1. a-GaZnO (Ga:Zn = 1:2), Zn atom (bonded to 4 O at 1.93 to 2.04 Å), undefected host, quenched structure no. 2: r²SCAN (remark: such values missed their lab check; a learned potential made the glass) C_Q(⁶⁷Zn) -10.7 MHz, quadrupolar asymmetry 0.23
2. 4H-SiC, Fe replacing Si, 4H polytype, charge +2, spin 1, on the hexagonal site of Si, about C3v symmetry, nucleus: Si with 4 C at 1.88 to 1.89 Å, 5.33 Å from the atom with the most spin, mean of 9 alike: HSE06 (remark: may be spin-contaminated; the isotropic part lacks core polarization) isotropic HFCC of ²⁹Si -1.53 MHz, ²⁹Si dipolar hyperfine coupling T (A∥ = a_iso + 2T) -0.13 MHz
3. tetragonal (P42/nmc) ZrO2 with Si on 6.25% of the cation sites, clamped to the polar phase's (111) plane at 0% biaxial strain, in its own lowest orientation, one quasi-random Zr30Si2O64 cell: r²SCAN+rVV10 (remark: not checked against measurements) shortest pseudocubic lattice parameter 5.065 angstrom, intermediate pseudo-cubic cell parameter 5.070 angstrom, longest cell edge in the pseudocubic setting 5.245 angstrom
4. a-InZnO (In:Zn = 1:1), H atom (neighbours Zn at 1.66 Å (which has 4 O), In at 2.22 Å (5 O); nearest O at 2.16 and 2.45 Å) with the most spin in its sphere at interstitial H (charge 0; as H on metal; nearest metals Zn at 1.7 Å, In at 2.2 Å, Zn at 2.3 Å, In at 2.6 Å and Zn at 2.9 Å): HSE06 on r²SCAN geometries (remark: a learned potential made the glass; the structure isn't a minimum in HSE06; this form is never the stable one in HSE06) local s spin magnetization inside the PAW sphere 0.202 electrons
5. the reaction NiCp(NO)(g) + 2 SiH4(g) → NiSi2(s) + CpH(g) + H2(g) + NH3(g) + H2O(g): r²SCAN+rVV10//rev-vdW-DF2 (remark: this method missed its lab check, putting depositions too far uphill) reaction energy from total electronic energies -5.06 eV, ΔG at 200 °C with each gas at 1 bar -5.22 eV, ΔG at 300 °C with each gas at 1 bar -5.33 eV, ΔG at 400 °C with each gas at 1 bar -5.45 eV
6. Al0.67Sc0.33N (wurtzite), B content 16.7% of cation sites, unstressed single-domain crystal, disorder represented by a single Al24Sc16B8N48 quasirandom cell: HSE06 (remark: not checked against measurements) e33 2.49 C/m2, e31 -0.64 C/m2, e15 -0.19 C/m2, piezoelectric modulus e31,f of a laterally clamped film -2.16 C/m2
7. monoclinic HfO2 (P21/c), Ti on Hf's site next to interstitial H, charge +1, C1 symmetry, local vibrational mode: the highest of 2, mainly a stretch of O-H: r²SCAN vibrational frequency in the harmonic approximation 3581 cm⁻¹, harmonic frequency with the defect's H replaced by D 2602 cm⁻¹, harmonic frequency ω with an O atom 0.97 Å away from the defect's H labeled as ¹⁸O instead of ¹⁶O 3570 cm⁻¹
8. the gas-phase dissociation AlHMeCl → AlHCl + CH3: PBE0-D3(BJ)//ωB97X-D3(BJ) (remark: not checked against measurements) BDE(0 K) 3.38 eV
9. B2H6 on an initially clean (110) surface of RuAl, coverage 1.00 per nm², reacted: split into B2H4 (on Ru) and 2 × H (on Ru), 3 B-H bonds opened: RPBE (remark: the same calculation in r2SCAN+rVV10 missed its lab check; other products may be lower) reactive adsorption energy from the gas (negative if exothermic) -2.16 eV
10. Be/Ti co-substituted wurtzite GaN with cation-site fractions of 12.5% Be and 12.5% Ti, cell and ions relaxed to zero stress, single Ga36Be6Ti6N48 SQS cell: HSE06 (remark: not checked against measurements) lattice constant a 3.160 angstrom, c-axis lattice parameter 5.088 angstrom
11. N on O's site in amorphous In-Ga-Zn oxide (In:Ga:Zn = 1:3:2), at an O site originally bonded to Ga at 1.82 Å, Zn at 1.99 Å, Zn at 2.00 Å, Zn at 2.02 Å: HSE06 (relaxed in HSE06) (remark: a learned potential made the glass; not checked against measurements, and a related check on crystals missed; one site in one model) (+/0) defect level below the bottom of the conduction band 1.11 eV, (0/-) defect level below the bottom of the conduction band 1.42 eV, (+/-) defect level above the top of the valence band 1.56 eV, (+/0) defect level above the top of the valence band 1.72 eV, (0/-) defect level above the top of the valence band 1.41 eV
12. pristine α-Al2O3(0001), C atom (bonded to H and 2 C, and to Al of the surface) of intact adsorbed ZrCp(NMe2)3, 0.73 nm⁻² coverage: r²SCAN on r²SCAN+rVV10 geometries (remark: partly dissociated, with a bond stretched by over 18%; at best metastable, as a reacted form is lower) ground-state Bader charge of C -0.41 e, Q_Bader of C (final state, incl. core-hole charge) -1.39 e, adsorbate's uptake of Bader electrons in response to core ionisation (overstates the charge transfer) 0.16
13. the aqueous equilibrium [Ga(HO2)(H2O)5]²⁺ ⇌ [Ga(HO2)(OH)(H2O)4]⁺ + H⁺, ligand, in any protonation state: peroxide: r²SCAN-D4/SMD//B3LYP-D4 with no outer waters and a literature proton hydration energy (remark: the same calculation in ωB97M-V/SMD missed its lab check; the method's mean absolute error on like measurements is 4.0 log units) acid dissociation constant (pKa) at 25 °C -0.6
14. amorphous SiO2 with 4.1 OH per 100 Å² of surface, reaction O-H* + MoO2Cl2 → O-MoO2Cl* + HCl at a full inhibitor layer of 2,2,6,6-tetramethyl-3,5-heptanedione (enol) (bound by Hthd + OH* → C11H19O2* + H2O; 1.4 per nm²), in-plane cell area 1.45 nm², pressure of the gas 10 Pa: transition-state theory on ωB97M-V//r²SCAN+rVV10 (remark: not checked against measurements; one patch of a glass that a learned potential made; the reference layer relaxed to a lower form; the slab has a lower form; with estimated vibrations) activation energy of the reaction from the adsorbed state, from the local Arrhenius slope at 400 °C 0.91 eV, lg(k/s⁻¹) for the reaction starting from the adsorbed state, 400 °C 6.4, log10 of the rate constant of the reverse reaction in s⁻¹ at 400 °C 10.0, Arrhenius desorption energy E_des of the gaseous product, T = 400 °C 0.33 eV, decadic logarithm of the rate constant for release of the gaseous product from the surface in s⁻¹ at 400 °C 12.8, log10 of the reaction probability per surface collision at 400 °C -5.6
15. [In(H2O)6]³⁺(aq) + C10H8N2(aq) ⇌ [In(C10H8N2)(H2O)4]³⁺(aq) + 2 H2O, ligand, in any protonation state: 2,2′-bipyridine: PBE0-D3(BJ)/SMD//B3LYP-D4 with no outer waters (remark: the same calculation in ωB97M-V/SMD missed its lab check; the method's mean absolute error on like measurements is 8.8 log units) log stability constant (log₁₀ K) at 25 °C 13.8
16. the reaction MoOCl4* → MoCl4* + O* on Mo(110) precovered with 3.6 C2H5 per nm², 1.12 nm² cell: rev-vdW-DF2 (remark: this method missed its lab check on clean surfaces' barriers; the layer rearranges into a higher form than its reference, and a lower one may exist; an adsorbed state may be short-lived; it may split as it lands; the barrier may be too high, as the path starts above the reactants' lowest state) activation energy from the adsorbed reactant 0.54 eV
17. ligand redistribution WCl5(g) + Zn(C2H5)2(g) → W(C2H5)Cl4(g) + Zn(C2H5)Cl(g): CCSD(T)//ωB97X-D3(BJ) (remark: not checked against measurements; strong spin-orbit coupling is left out) reaction enthalpy ΔHr (298 K) -85.6 kJ/mol
18. zinc-blende BN, nitrogen–boron divacancy, ground-state configuration in each charge state: HSE06 (remark: not checked against measurements) CTL (0/-1) referenced to the valence band edge, cell volume changed hydrostatically by -1.5% 2.046 eV, CTL (0/-1) referenced to the valence band edge, cell volume changed hydrostatically by +1.5% 2.418 eV, defect level (0/-1) above Ev with +2% biaxial strain in the (001) plane, in the energetically preferred orientation 2.384 eV, thermodynamic transition level (0/-1) relative to the valence band maximum, uniaxial stress along [110] giving -1% strain, energetically preferred orientation 2.074 eV, thermodynamic transition level (0/-1) relative to the valence band maximum, uniaxial stress along [110] giving +1% strain, energetically preferred orientation 2.317 eV
19. gas-phase dissociative ionization e⁻ + BMe2(NCO) → BMe2 + NCO⁺ + 2 e⁻: ωB97M-V//ωB97X-D3(BJ) (remark: not checked against measurements) minimum energy thermochemically required for the reaction at 0 K 17.56 eV
20. aqueous-phase scission of the Si-C linkage by F⁻ in the SiF3-CH3 cluster representing a low-κ organosilicate dielectric, 2 additional explicit water molecules, 1 M etchant, associative mechanism: ωB97M-V/C-PCM//B3LYP-D4 (remark: this method missed its lab check; no saddle was found, so a constrained structure stands in for it; in ωB97M-V/SMD it lies below a neighboring minimum, so is no barrier from that side) activation free energy from the separated reactants to the first transition state (Si–F bond formation) at 25 °C 35.9 kJ/mol
21. CuAu-ordered Ga0.5Al0.5As (P-4m2), Ru replacing Ga, ordered alloy: HSE06 Ru–As nearest-neighbour bond length for charge +1 2.37 angstrom, Ru off-site displacement, q = +1 0.04 angstrom, Ru–As nearest-neighbour bond length for charge 0 2.39 angstrom, Ru off-site displacement, q = 0 0.03 angstrom, Ru–As nearest-neighbour bond length for charge -1 2.40 angstrom, Ru off-site displacement, q = -1 0.03 angstrom
22. (0001)-oriented LaF3 surface, reaction LaH* + F* + SiH4(g) → LaH2* + SiH3F(g) at a top La atom (originally bonded to 9 F), lateral cell area of 1.33 nm²: rev-vdW-DF2//r²SCAN+rVV10 (remark: not checked against measurements) ΔE_uptake of the ligand 1.29 eV
23. gaseous Hf(NMe2), name: (dimethylamido)hafnium: binary-encounter-Bethe (BEB) theory on Hartree-Fock orbitals with an ωB97M-V threshold (remark: not checked against measurements; Hartree-Fock's electronic state may differ from DFT's) total electron-impact ionization cross section Q_ion(50 eV) 13.9 Å², total electron-impact ionization cross section Q_ion(70 eV) 14.0 Å², total electron-impact ionization cross section Q_ion(100 eV) 13.2 Å², total electron-impact ionization cross section Q_ion(200 eV) 10.1 Å², total electron-impact ionization cross section Q_ion(500 eV) 5.79 Å², total electron-impact ionization cross section Q_ion(1000 eV) 3.48 Å²
24. the fourth transition state in the aqueous cleavage of the Si-Ge bond of Si(OSiH3)2(GeH3)-GeH3 (a cluster model of SiGe under its native oxide) by F⁻, 3 further explicit waters, etchant at 1 mol/L, associative path; at this point: H transfer: ωB97M-V/SMD//B3LYP-D4 q_IAO(central Si) 1.56 e, q_IAO(leaving Ge) -0.15 e
25. the second intermediate in the aqueous cleavage of the Si-O bond of Si(OH)2F-OSi(OH)3 (a cluster model of SiO2) by water (helped by NH4⁺), 3 further explicit waters, etchant at 1 mol/L, associative path; at this point: adduct: ωB97M-V/SMD//B3LYP-D4 Si(central)–O(leaving) Wiberg index 0.54, q_IAO(central Si) 1.91 e, q_IAO(leaving O) -1.04 e
26. MgO, Ti replacing Mg, +2 charge state, excluding phonon scattering by free carriers: r²SCAN + T-matrix and Boltzmann transport (remark: this method missed its lab check on dopants that give free carriers; the defect's scattering is probably a little low) lattice thermal conductivity (LTC) with 1 × 10^17 defects/cm^3 at T = 300 K 53.8 W/(m K), lattice thermal conductivity at 300 K for a defect concentration of 1 × 10¹⁸ cm⁻³ 53.6 W/(m K), lattice thermal conductivity at 300 K for a defect concentration of 1 × 10¹⁹ cm⁻³ 52.5 W/(m K), κ_latt(300 K) at a defect concentration of 1×10²⁰ cm⁻³ 44.4 W/(m K), lattice thermal conductivity at 300 K for a defect concentration of 1 × 10²¹ cm⁻³ 26.5 W/(m K)
27. [Ru(C2H4N4)(H2O)5]3+ in water, octahedral, doublet, ligand bound by 1 ring N, protonated at ring N; ligand, in any protonation state: 3-amino-1,2,4-triazole: B3LYP-D4/C-PCM with 12 explicit outer waters Ru–N(ligand ring) bond length (mean) 2.001 angstrom, mean Ru–O(aqua) distance 2.074 angstrom, number of H-bonds donated to outer-shell waters 10, number of hydrogen bonds accepted from outer-sphere water molecules 0.00
28. a-In–Ga–Zn–O with cation ratio In:Ga:Zn = 1:2:1, Ga atom (with a share of the trapped electrons; neighbours O at 1.84, 1.90 and 1.92 Å; nearest metal In at 2.67 Å; 1.55 Å from the defect) at an O vacancy holding one H (charge -1; as H on metal; the missing O was bonded to 2 In and 1 Ga; nearest metals Ga at 1.6 Å, In at 1.9 Å, In at 2.3 Å, In at 3.2 Å and Zn at 3.3 Å): r²SCAN ΔSCF (remark: not checked against measurements; a learned potential made the glass; metals trap two of the electrons, and in HSE06 such forms are almost never as stable as charge +1; without the cell's charged background, about 0.2 eV higher per unit of positive charge) Ga 2p XPS binding energy shift vs. the mean over Ga atoms in the defect-free film -0.34 eV
29. the reaction CH3CH2I* → CH3CHI* + H* on Rh(111): r²SCAN+rVV10//rev-vdW-DF2 (remark: not checked against measurements; the slab's lower magnetic state isn't used) energy change of the surface reaction, each species adsorbed on its own 1.56 eV
30. dipolar dissociation (DD) channel e⁻ + CF3CHF → F⁻ + [C2HF3]⁺ + e⁻ (gas phase), parent molecule: 1,2,2,2-tetrafluoroethyl radical: ωB97M-V//ωB97X-D3(BJ) (remark: not checked against measurements) minimum energy thermochemically required for the reaction at 0 K 9.38 eV
31. electron-impact cracking of SeOF2 gas to SeOF⁺ + F + 2e⁻: PBE0-D3(BJ)//ωB97X-D3(BJ) (remark: not checked against measurements) minimum energy thermochemically required for the reaction at 0 K 13.59 eV
32. H-covered Si(001)-2×1, with its top two layers of Ge, reaction H* + H* → H2(g) (recombinative desorption; both atoms leave one Ge atom) with both atoms from the first of two neighbouring top atoms that aren't dimerised (GeH-H and GeH-H), 2.36 nm² cell: transition-state theory on r²SCAN+rVV10 (remark: this method missed its lab check on barriers) log k (base 10, s⁻¹), 400 °C 1.7, log k (base 10, s⁻¹), 600 °C 4.5, log k (base 10, s⁻¹), 800 °C 6.2, log k (base 10, s⁻¹), 1000 °C 7.4